Simulation summary

HSE06-D3(BJ)//r2SCAN+rVV10 gives the ligand transfer F* + Al(CH3)3 → CH3* + AlF(CH3)2, which hands CH3 to a top Hf atom (originally bonded to 5 F and 3 O) on fluorine-terminated m-HfO2(-111) with a F surface density of 18.3 nm⁻² (A = 1.31 nm² per surface cell) (remark: r2SCAN+rVV10 missed its lab check on barriers; a higher saddle may lie on the way; the starting site has a lower form; the surface is metastable, as it has a lower form) an intrinsic activation energy (relative to the adsorbed reactant) of 0.35 eV, a TS energy relative to separated reactants of -0.51 eV, an E_a,rev (from the adsorbed products) of 0.98 eV and a highest overall barrier between any state and a later state, with the desorption step counted of 1.66 eV.
r2SCAN+rVV10 predicts that the etch step (*Ge)(*GeH)(*Si)Si(OH) + H2O(g) + H2O(g) → (*GeH)(*Si)Si(OH)2 + *GeH + H2O(g) (H2O breaking the Si-Ge back bond, with a second H2O as the proton's relay) on Si0.5Ge0.5(100)-(2×1):H (one H per dimer atom) (scission of the 2.40 Å bond at the Si center initially coordinated by one O (1.66 Å), one Si (2.36 Å) and two Ge (2.40, 2.47 Å), 1.22 nm² cell) (remark: this method missed its lab check on barriers; one random arrangement of the alloy) has an energy barrier from the adsorbed reactants to the transition state of 1.51 eV, a barrier height relative to the separated reactants of 0.51 eV and a reverse barrier height measured from the adsorbed product state of 1.16 eV.
HSE06-D3(BJ)//r2SCAN+rVV10 with a ωB97M-V cluster correction predicts that the etch step (*O)SiF3 + HCl(g) → *OH + SiClF3(g) (HCl breaking the last Si-O back bond) on α-cristobalite SiO2(101) at a single-silanol coverage of 4.9 groups/nm² (1.63 nm² slab model) (remark: r2SCAN+rVV10 missed its lab check on barriers) has an energy barrier from the adsorbed reactants to the transition state of 1.28 eV, a barrier height relative to the separated reactants of 0.87 eV and a reverse barrier height measured from the adsorbed product state of 0.64 eV.
RPBE//r2SCAN+rVV10 predicts that the reaction AsH3(g) → AsH2* + H* (dissociative adsorption) at the two atoms of one dimer (bare Ge and bare Ge) on 2×1 reconstruction of the clean Ge(001) surface (lateral cell area of 2.56 nm²) (remark: r2SCAN+rVV10 missed its lab check on barriers) has an activation barrier from the adsorbed state of 0.72 eV, a transition state energy with respect to the isolated reactants of 0.51 eV and a reverse barrier of 1.52 eV.
r2SCAN+rVV10 predicts that the reaction C6H6N* + H2O → aniline + OH* at a full inhibitor layer of aniline (bound by aniline → C6H6N* + ½ H2; 2.0 per nm²) on clean Co(0001) surface (slab cell with a surface area of 1.47 nm²) (remark: this method missed its lab check on layers' densities and losses; an unconfirmed saddle; includes a rearrangement of the surface; the reference surface isn't in its lowest form; the saddle covers only part of the step; the top comes before the co-reactant splits) has an E_a from the adsorbed state of 0.42 eV.
RPBE//r2SCAN+rVV10 gives the etch step (*Si)SiH2F + HCl(g) → *SiH + SiH2ClF(g) (HCl breaking the last Si-Si back bond) on H-terminated Si(111) with one H per top-layer Si atom (A = 1.15 nm² per surface cell) (remark: r2SCAN+rVV10 missed its lab check on barriers) an intrinsic activation energy (relative to the adsorbed reactant) of 1.49 eV, a TS energy relative to separated reactants of 1.50 eV and an E_a,rev (from the adsorbed products) of 2.31 eV.
RPBE//r2SCAN+rVV10 gives the reaction BH3 → BH2* + H* (dissociative adsorption) on bare Ru(0001) (1.01 nm² cell) (remark: r2SCAN+rVV10 missed its lab check on barriers) an activation barrier from the adsorbed state of 0.34 eV, a transition state energy with respect to the isolated reactants of -1.98 eV and a reverse barrier of 0.20 eV.
RPBE//r2SCAN+rVV10 predicts that the reaction O-H* + O-MoCl4* → (O)2MoCl3* + HCl (later ligand exchange; following O-H* + MoCl5 → O-MoCl4* + HCl; the grafted Mo is bonded to one O of the surface) on (0001)-oriented α-Al2O3 with a hydroxylated surface, 15.3 bridge-bonded OH per nm² (lateral cell area of 1.37 nm²) (remark: r2SCAN+rVV10 missed its lab check on barriers) has an activation barrier of 1.28 eV.